Calculated properties

Q: What does DFT-r2SCAN give for Rh$_4$IrPd [P4/mmm, No. 123]?
A: The unscreened plasma energy of the conduction electrons is 7.79 eV, the minimum unscreened plasma energy over polarizations is 7.18 eV, the position of the lowest plasmon resonance is 8.80 eV, the plasmonic quality factor −ε$_1$/ε$_2$ at 633 nm is 1.2, the percentage of solar radiation absorbed by an opaque slab is 17 % and the luminous transmittance T$_{lum}$ for a 10 nm thin film is 11 %.

Q: What does r2SCAN+U shifted to the HSE06 gap give for CsFeMo2O8 [P-3m1, no. 164]?
A: The photon energy hν at the 1 per micron onset of direct absorption is 4.06 eV, the calculated absorption onset relative to the band gap is 0.18 eV, the photon energy hν at the 10 per micron onset of direct absorption is 4.34 eV, the direct optical absorption coefficient α at λ = 589 nm is 0.00 per μm and the ideal solar cell efficiency η (thickness L = 0.5 μm, direct absorption) is 0.0 %.